Formula & Space group & Case & Theory & Remark & Relative formation energy of Zn (most stable site = 0) under extreme Al-rich conditions, at which a native defect forms at no energy cost [eV] & Relative formation energy of Zn (most stable site = 0) under extreme Sc-rich conditions, at which a native defect forms at no energy cost [eV] & Relative formation energy of Zn (most stable site = 0) at chemical potentials midway between the two limits [eV] \\
\hline
Al3Sc & Pm-3m & Zn on Sc's site & DFT-r2SCAN & not checked against measurements & 0.29 & 3.75 & 2.02 \\